Computed values

With BEEF-vdW, we obtain for Bi-I (shear strain of +1.5% between the [1-100] and [11-20] directions) an energy relative to the unstrained cell of 0.408 meV/atom and a shear stress of 0.251 GPa.

Calculations on NbVMo₄ in No. 11 (+2.4% equibiaxial strain in (001), other strain components zero) with r²SCAN (remark: doubtful) yield an energy relative to the unstrained cell of 28.93 meV/atom.

With PET-MAD-S 1.6 (machine-learned potential), we obtain for Sn₂Te₂Se in No. 36 (-2.25% axial strain in the [100] direction) an energy relative to the unstrained cell of 1.949 meV/atom and a uniaxial stress, positive in tension of -0.898 GPa.

Calculations on CaSc₂Pt₃ in No. 123 (+1.5% axial strain in the [001] direction) with MACE-MPA-0 (machine-learned potential) yield an energy relative to the unstrained cell of 1.309 meV/atom and a uniaxial stress, positive in tension of 1.458 GPa.

Calculations on Pb₂SnS₃ in No. 59 (under biaxial strain of -1% in the (001) plane) with LDA yield an energy relative to the unstrained cell of 2.924 meV/atom and a mean in-plane stress, positive in tension of -1.925 GPa.

With LDA, we obtain for Sr₂CuO₂I in No. 166 (under biaxial strain of -2.4% in the (0001) plane) an energy relative to the unstrained cell of 9.346 meV/atom and a mean in-plane stress, positive in tension of -2.745 GPa.

Calculations on Co₄CuSe₈ in No. 216 (-1.2% axial strain in the [001] direction) with PET-OMat-S (machine-learned potential) yield an energy relative to the unstrained cell of 0.336 meV/atom and a uniaxial stress, positive in tension of -0.516 GPa.

With PET-OMAD-S (machine-learned potential), we obtain for Ga3B3As4Bi2 in P3m1 (+4.5% uniaxial strain along [11-20]) an energy relative to the unstrained cell of 13.21 meV/atom and a uniaxial stress, positive in tension of 4.524 GPa.

Calculations on 3R-InAgO₂ (shear strain of +1.12% between the [1-100] and [11-20] directions) with CHGNet 0.3.0 (machine-learned potential) yield an energy relative to the unstrained cell of 0.181 meV/atom and a shear stress of 0.327 GPa.

Calculations on HfOSe in No. 129 (under biaxial strain of -2.25% in the (110) plane) with MACE-MPA-0 (machine-learned potential) yield an energy relative to the unstrained cell of 16.66 meV/atom and a mean in-plane stress, positive in tension of -8.501 GPa.

Calculations on Au12Zn3Cu in Im-3m (-1.2% biaxial strain in the (001) plane) with PET-OMAD-S (machine-learned potential) yield an energy relative to the unstrained cell of 1.725 meV/atom and a mean in-plane stress, positive in tension of -1.522 GPa.

With PET-OMAD-S (machine-learned potential), we obtain for α-NbPd₃ (+3% equibiaxial strain in (110), other strain components zero) an energy relative to the unstrained cell of 36.29 meV/atom and a mean in-plane stress, positive in tension of 12.24 GPa.

Calculations on wurtzite InAs in P63mc (+1.6% biaxial strain in the (10-10) plane, other dimensions held) with HSE (remark: doubtful: the k-mesh, or the interpolation on it, may be too coarse) yield an energy relative to the unstrained cell of 7.152 meV/atom and a mean in-plane stress, positive in tension of 2.508 GPa.

With GGA-PBEsol, we obtain for Sc₃Ag₃Te₂Se₄ in No. 12 (shear strain of +3.38% between the [001] and [010] directions) an energy relative to the unstrained cell of 1.537 meV/atom and a shear stress of 0.654 GPa.

With PET-OMat-S (machine-learned potential), we obtain for FeIrPt₆ in No. 139 (under biaxial strain of +1% in the (001) plane) an energy relative to the unstrained cell of 2.288 meV/atom and a mean in-plane stress, positive in tension of 2.397 GPa.

With PET-OMat-S (machine-learned potential), we obtain for CoPtNi2Si4 in Pm (+1% uniaxial strain along [100]) an energy relative to the unstrained cell of 0.707 meV/atom and a uniaxial stress, positive in tension of 1.659 GPa.

With SevenNet-l3i5+D3(BJ) (machine-learned potential), we obtain for GaB4As3PSb in P1 (+2% biaxial strain in the (100) plane) an energy relative to the unstrained cell of 8.071 meV/atom and a mean in-plane stress, positive in tension of 4.188 GPa.

Calculations on Ru₉Pt in No. 187 (shear strain of +1.8% between the [1-100] and [11-20] directions) with MACE-MPA-0 (machine-learned potential) yield an energy relative to the unstrained cell of 3.089 meV/atom and a shear stress of 3.917 GPa.

Calculations on Al₆N₂P₃As in No. 156 (+2% equibiaxial strain in (0001), other strain components zero) with GGA-PBEsol yield an energy relative to the unstrained cell of 8.902 meV/atom and a mean in-plane stress, positive in tension of 4.100 GPa.

With GGA-PBEsol, we obtain for Mg6SnO8 in Fm-3m (+1.5% biaxial strain in the (001) plane) an energy relative to the unstrained cell of 3.194 meV/atom and a mean in-plane stress, positive in tension of 3.434 GPa.

With MACE-MPA-0 (machine-learned potential), we obtain for layered perovskite Sr₂MoO₄ (shear strain of +3.6% between the [110] and [001] directions) an energy relative to the unstrained cell of 2.758 meV/atom and a shear stress of 1.665 GPa.

With r²SCAN, we obtain for WO3 in Pbcn (-3% biaxial strain in the (001) plane, other dimensions held) an energy relative to the unstrained cell of 11.59 meV/atom and a mean in-plane stress, positive in tension of -4.285 GPa.

With SevenNet-0 (machine-learned potential), we obtain for LiTiPb2O6 in R3 (-3% uniaxial strain along [1-100]) an energy relative to the unstrained cell of 4.578 meV/atom and a uniaxial stress, positive in tension of -3.752 GPa.

Calculations on SrAuIn in No. 62 (+2.25% equibiaxial strain in (001), other strain components zero) with PET-OMat-S (machine-learned potential) yield an energy relative to the unstrained cell of 7.825 meV/atom and a mean in-plane stress, positive in tension of 1.940 GPa.